Calculated properties

Compound, Symmetry, Case, Theory, Result
WTaO₄(100) surface, No. 31, 8.3 Å film, DFT (r2SCAN), γ_surf 1.42 J/m²
Cr3Si-type SnMo₃, -, "Ta atom occupying a Mo lattice site, 1 in 24", vdW-DF3-opt1, energy of substitution -0.38 eV